First-principles data

WC run on Ta4WV in P4/mmm, tetragonal finished: calculated band gap = 0.00 eV
mBEEF run on CrBiO4 in C2/c finished: calculated band gap = 0.00 eV